Calculated properties

Within r2SCAN on HSE06 geometries, the lithium-magnesium pair (Li_Al–Mg_Al) in AlN (aluminum nitride) (charge 0, spin 3/2, about Cs symmetry, nucleus: Al with 4 N at 1.87 to 1.89 Å, 5.0 Å from the atom with the most spin, mean of 2 alike) (remark: the isotropic part lacks core polarization) is found to have an isotropic ²⁷Al HFCC of -9.06 MHz and a ²⁷Al dipolar hyperfine coupling b (A_∥ = a_iso + 2b) of 0.32 MHz.